First-principles data

| Compound | Space group | System | Functional | Remark | Result |
|---|---|---|---|---|---|
| amorphous ternary oxide containing indium and zinc in a mole ratio of 2 to 1 | - | O atom (bonded to 4 In; 2.48 Å from the defect) at interstitial H (charge -1; as H on metal; nearest metals In at 1.7 Å, Zn at 1.8 Å, In at 2.1 Å, In at 3.3 Å and In at 3.4 Å) | HSE06 on r2SCAN geometries | such values missed their lab check; a learned potential made the glass; usually not the lowest form at this charge | C_Q (e²qQ/h) of ¹⁷O -1.79 MHz |
| SiO2 | P41212 | α-cristobalite structure, in shear on (001) along [010], other stresses relaxed | DFT (PBEsol) | - | shear stress based on instantaneous area at a shear strain γ of 1.4% 0.98 GPa; shear stress based on instantaneous area at a shear strain γ of 2.4% 1.70 GPa; shear stress based on instantaneous area at a shear strain γ of 3% 2.06 GPa; shear stress based on instantaneous area at a shear strain γ of 3.5% 2.39 GPa; shear stress based on instantaneous area at a shear strain γ of 4.4% 2.84 GPa |